Computed values

[SOGGA] VRe in R-3m: formation energy per atom = 0.1 eV/atom
[WC] Cu3SbTe4 in P-43m: electronic density of states near the Fermi level (within about 0.2 eV) = 0.426 states/eV per atom
[HSE] CaMnO8STe in P3m1, fixed CaMgTeSO8 cell: total magnetic moment per atom = 0.4 μB/atom
[N12-SX] trirutile O6Ta2Zn: calculated minimum vertical band gap = 4.679 eV; vs experiment: O6Ta2Zn (Pbcn): band gap 4.36 eV
[rev-vdW-DF2] S4SeTeZr3 in P3m1: atomic volume = 24 Å³ per atom
[GGA-PBEsol] FeNi12Pt3 in P4/mmm, under an applied pressure of 8 GPa: total magnetic moment per atom = 0.7 μB/atom
[HSE] Cd2PbS4Sn in Pmmm: calculated energy gap = 0.0 eV
[LDA] AgGaS2 in P3m1, uniaxial strain ∥ [11-20]: +1.5% (remark: doubtful: the cells may differ in a second way, such as a distortion that only some of them made, so their differences needn't come from the stated change): electron band mass = 0.28 m_e
[PET-OMAD-S+D3(BJ) (machine-learned potential)] F4Xe in I4/m, under an applied pressure of 8 GPa: atomic volume = 12 Å³ per atom
[LDA] Ba2PbTe3 in P-3m1: atomic volume = 38 Å³ per atom
[DD-RSH-CAM] Cl4OW in I4: calculated energy gap = 3.6 eV
[vdW-DF2] Sr4CrFeO6 in C2/m (remark: doubtful): formation energy per atom = -2.7 eV/atom
[GGA-PBEsol] AlAuLiSc in F-43m: atomic volume = 16 Å³ per atom
[GW (G₀W₀@r²SCAN)] ZnS in P3m1 (remark: doubtful: the k-mesh, or the interpolation on it, may be too coarse): calculated energy gap = 3.5 eV; vs experiment: ZnS (zincblende, F-43m): band gap 3.66 eV (300 K)
[GGA-PBEsol] Lu4FeMg3 in P4/mmm: bulk modulus K = 55 GPa
[HSE06+BSE] Y3ScO6 in R-3, +2.25% biaxial strain in the (10-10) plane: RI at 589 nm (incl. excitons) = 2.059